| formula | case | method | remark | lowest-formation-energy charge state with the Fermi level at the valence band edge of amorphous ZrO₂ [e] | stable charge state with the Fermi level at the conduction band minimum of a-ZrO₂ [e] |
|---|---|---|---|---|---|
| hydrogen interstitial near the heterointerface of an amorphous ZrO₂ film on amorphous SiO₂ | on the a-ZrO₂ side, 4.6 Å from interface 1, bonds: 1 O at charge +1, 3 Zr at charge -1 | TASK | one site in one model; shallow levels aren't counted; its depth differs with its charge | 1 | -1 |
| missing O atom near the interface of amorphous ZrO₂ with amorphous Al₂O₃ | z = 2.0 Å into a-Al₂O₃ (z = 0 at interface 2), bonding neighbors: 3 Al, 1 Zr | HISS | one site in one model; shallow levels aren't counted; includes a wider rearrangement of the stack; a lower structure may be missing | 2 | 0.00 |